DFT results

Within r2SCAN+rVV10, the reaction O-Ni(iPr-amd)* + H2S → O-Ni(SH)* + HiPr-amd (co-reactant's ligand exchange; following O-H* + Ni(iPr-amd)2 → O-Ni(iPr-amd)* + HiPr-amd; the grafted Ni is bonded to one O and one OH of the surface; iPr-amd = N,N'-diisopropylacetamidinato) on α-cristobalite SiO2(101) with 4.9 single silanols per nm² (1.63 nm² cell) (remark: the reference surface isn't in its lowest form; the reference surface relaxed to a lower form) is found to have a transition-state interatomic distance of the Ni–N bond broken in the reaction, larger of two values of 1.97 Å and a lower bound on the imaginary vibrational wavenumber of the transition state of 432 cm^-1.